Calculated properties

r2SCAN+rVV10 run on Ge2SbTe2Se [Pm] finished: ΔHf = 0.0 eV atom⁻¹
DFT-r2SCAN run on HgZn4SeTe4 [Cm] finished: ΔHf = -0.5 eV atom⁻¹
DFT-r2SCAN run on Ni2Ag2In5Bi [P3m1] finished: ΔHf = 0.0 eV atom⁻¹
SevenNet-l3i5 (machine-learned potential) run on PbRh2S6 [P-31m] (remark: doubtful: it relaxed to a cell whose proportions differ from the given one's by over 8%) finished: ΔHf = -0.2 eV atom⁻¹
rev-vdW-DF2 run on CuWS2Se2 [P-3m1] finished: ΔHf = -0.1 eV atom⁻¹
WC run on MgAlGaHfO6 [R3] (remark: doubtful: it includes the strain energy of another functional's geometry) finished: ΔHf = -2.8 eV atom⁻¹
BEEF-vdW run on TiVSn2S8 [P2/m] (remark: doubtful: it includes the strain energy of another functional's geometry) finished: ΔHf = -0.7 eV atom⁻¹
DFT-r2SCAN run on SrTeF6 [C2/m] finished: ΔHf = -2.9 eV atom⁻¹